compound	symmetry	system	method	remark	site-projected net spin of p character (PAW sphere) [electrons]
α-quartz silica	-	complex of a substitutional C impurity at the O site and a substitutional Ge impurity at the Si site, charge 0, spin 1, about C1 symmetry, nucleus: O with 1 Si at 1.61 Å and 1 Ge at 1.74 Å, 2.96 Å from the atom with the most spin	HSE06	-	0.025
monoclinic hafnium oxide	P21/c, monoclinic	substitutional Sc impurity at the Hf site, charge 0, spin 1/2, about C1 symmetry, nucleus: O with 2 Hf at 2.02 to 2.10 Å and 1 Sc at 2.05 Å, 2.76 Å from the atom with the most spin	HSE06	a lower, rearranged state exists	0.029
α-Al2O3	R-3c	Zn on Al's site, charge +1, spin 1, about C3 symmetry, nucleus: O with 4 Al at 1.87 to 1.99 Å, 2.63 Å from the atom with the most spin, mean of 3 alike	HSE06	-	0.048
β-Si3N4	P63/m	C on N's site next to a vacancy of N, charge -1, spin 1/2, on the N site with 3 Si at a mean 1.73 Å and the N site with 3 Si at a mean 1.74 Å, about Cs symmetry, nucleus: N with 3 Si at 1.72 to 1.78 Å, 4.55 Å from the atom with the most spin	HSE06	-	0.031